Computed values

| compound | space group | theory | result |
|---|---|---|---|
| La2ScAg3Sn4 | P-4m2 | r2SCAN | states at Fermi level with spin-orbit coupling 0.23 per eV per atom |
| hexagonal CaPd3Au2 | P6/mmm | r2SCAN | volume 18.9 Å³/atom |
| tetragonal NaAg5Br8 | I-4 | r2SCAN+rVV10 | states at the Fermi level 0.70 per eV per atom |
| tetragonal Y4Ga2N | I4/mmm | r2SCAN | width of hyperbolic range 0.00 eV; mean interband ε2 from 800 to 2500 nm 23 |
| monoclinic TlPbO2Br | P2_1/m | r2SCAN+rVV10 | mean Bader charge (Tl) 1.47 e; mean Bader charge (Pb) 1.32 e; mean Bader charge (Br) -0.53 e; mean Bader charge (O) -1.13 e |
| orthorhombic La3OsO7 | Cmcm | r2SCAN | net moment 0.00 μB/atom |
| monoclinic W2O2Te3Se4Cl8 | Cc | r2SCAN+U+rVV10 | electron density of states mass 3.4 m_e; effective density of conduction states at 300 K 1.6e+20 per cm³; distance to the next conduction band of its spin 0.00 eV; distance to the conduction bottom of the other spin 0.22 eV; hole mass 3.1 m_e; hole density of states mass 3.0 m_e |
| monoclinic C18H12F4N2S2 | P2_1/c | r2SCAN+rVV10 | field gradient Vzz (N) -8.40 ×10²¹ V/m²; field gradient's asymmetry (N) 0.07; quadrupole coupling size (N) 4.15 MHz; highest NQR line (N) 3.18 MHz; field gradient Vzz (S) 15.8 ×10²¹ V/m²; field gradient's asymmetry (S) 0.49 |
| rhombohedral Ce8CN3Cl4 | R-3m | r2SCAN | states at the Fermi level 0.72 per eV per atom |
| orthorhombic Ho5Pd2In4 | Pbam | r2SCAN | mean Bader basin volume (Ho) 18.0 Å³; mean Bader basin volume (Pd) 25.0 Å³; mean Bader basin volume (In) 30.4 Å³ |
| monoclinic GaCr5Se8 | C2/m | r2SCAN | effective density of valence states at 300 K 5.3e+19 per cm³; distance to the next valence band of its spin 0.15 eV; distance to the valence top of the other spin 0.34 eV |
| orthorhombic Hf3Ti2Zn | Cmmm | r2SCAN | net moment 0.00 μB/atom |
| SnIr2Te6 | C2/m | r2SCAN+rVV10 | plasma frequency 2.79 eV; rms Fermi velocity 4.50 ×10⁵ m/s; resistivity times mean free path 31.5 ×10⁻¹⁶ Ω m²; lowest plasma frequency 2.02 eV; highest plasma frequency 3.77 eV; resistivity times mean free path along best axis 19.2 ×10⁻¹⁶ Ω m² |
| HfIrIn | P-62m | r2SCAN | electrons per atom (filled shells, Hf 5d) 3.0; band centre from the Fermi level (filled shells, Hf 5d) -2.66 eV; electrons per atom (filled shells, Ir 5d) 8.0; band centre from the Fermi level (filled shells, Ir 5d) -2.94 eV; electrons per atom (filled shells, In 5s) 1.1; band centre from the Fermi level (filled shells, In 5s) -6.65 eV |
| Pd5TlSb | P4/mmm | HSE06 | computed band gap with spin-orbit coupling 0.00 eV |
| monoclinic WO2IBr | Cc | r2SCAN+rVV10 | hole mass (along c) 0.57 m_e; hole mass (normal to the bc plane) 1.4 m_e; hole mass (along b) 6.6 m_e |